DFT results

## CoCu2 (space group P21/m)
SevenNet-l3i5 (machine-learned potential) results
remark: not the ground state
K$_0$: 201 GPa